DFT-HSE06 predicts that Fe at an interstitial site in zincite (ZnO) (charge state +2, 4 unpaired electrons) has a distance from Fe to O (the nearest O) of 1.89 Å, a stretching force constant between Fe and O (the nearest O) of 12.0 eV/Å², a distance from Fe to O (the 2nd to 3rd nearest O) of 2.23 Å, a stretching force constant between Fe and O (the 2nd to 3rd nearest O) of 1.0 eV/Å², a distance from Fe to O (the 4th to 5th nearest O) of 2.23 Å and a stretching force constant between Fe and O (the 4th to 5th nearest O) of 1.3 eV/Å².

DFT-r2SCAN gives Fe on In's site in ZnInGaO4 (R3m) (ordered model, charge +1, 4 unpaired electrons) a distance from Fe to O (the 2 nearest O) of 1.92 Å, a stretching force constant between Fe and O (the 2 nearest O) of 4.7 eV/Å², a distance from Fe to O (the 3rd to 4th nearest O) of 1.95 Å, a stretching force constant between Fe and O (the 3rd to 4th nearest O) of 3.4 eV/Å², a distance from Fe to O (the 5th nearest O) of 2.10 Å and a stretching force constant between Fe and O (the 5th nearest O) of 0.6 eV/Å².

DFT-PBEsol gives a substitutional Fe impurity at the Zr site in m-ZrO2 (charge state -1, 5 unpaired electrons) a distance from Fe to O (the nearest O) of 1.95 Å, a stretching force constant between Fe and O (the nearest O) of 4.1 eV/Å², a distance from Fe to O (the 2nd nearest O) of 1.95 Å, a stretching force constant between Fe and O (the 2nd nearest O) of 3.6 eV/Å², a distance from Fe to O (the 3rd nearest O) of 2.08 Å and a stretching force constant between Fe and O (the 3rd nearest O) of 1.4 eV/Å².